compound  case  method  remark  smallest bond length d(W–N) [angstrom]  longest W–N bond [angstrom]  shortest W–O bond length to the surface [angstrom]  largest W(adsorbate)–O(surface) bond distance [angstrom]  z − z(top heavy atom of the adsorbate-free surface) [angstrom]
(0001)-oriented α-Al2O3 with its surface hydroxylated to 15.3 bridging OH per nm²  W atom (in C10H24N3W; bonded to 3 N, and to 3 O of the surface) of the adsorbed product of the step O-H* + W(NtBu)2(NMe2)2 → O-W(NtBu)2(NMe2)* + HNMe2, at a coverage of 0.73/nm²  r2SCAN+rVV10  the product may have lower forms  1.75  2.02  2.00  2.43  1.7